Calculated properties

Crystal  Space group  System  Theory  Remark  Surface formation energy [J m⁻²]  measured
MnP-type nickel monosilicide(100) surface  -  5.1 Å thin film  GGA-PBEsol  -  2.38  -
orthorhombic ordered Hf$_{0.5}$Ti$_{0.5}$Si$_{2}$(110) surface  F222  4.2 Å thin film  optB88-vdW  doubtful: it includes the strain energy of another functional's geometry  1.99  -
orthorhombic Al$_{2}$Cu(001) surface  Immm  16.6 Å thin film  GGA-PBEsol  -  1.13  -
rhombohedral BaBrCuO$_{2}$Sr(11$\bar{2}$0) surface  R3m  4.1 Å thin film  DFT-LDA  -  0.60  -
hcp cadmium metal(0001) surface  -  22.6 Å thin film  GGA-PBE  doubtful: it includes the strain energy of another functional's geometry  0.20  Cd (phase not stated): mean surface energy 0.67 J/m² (573 K)
orthorhombic lead(II) fluoride(010) surface  -  5.8 Å thin film  GGA-PBEsol  -  0.34  -
monoclinic zinc germanium nitride(010) surface  P2$_{1}$/c  12.7 Å thin film  RPBE  doubtful: it includes the strain energy of another functional's geometry  1.23  -
trigonal GeS$_{6}$SrTe(11$\bar{2}$0) surface  P312  12.7 Å thin film  r2SCAN meta-GGA  doubtful: it includes the strain energy of another functional's geometry  -0.56  -